Calculated properties

DFT (r2SCAN) predicts that a (100) slab of AlMn3 in No. 139 has a work function φ of 4.46 eV.
DFT (r2SCAN) predicts that RbYTe2 in P63/mmc has a crystallographic density D_x of 4.74 g cm⁻³, a formation energy with respect to competing phases of -127 meV per atom and an E_coh per atom of 4.01 eV atom⁻¹.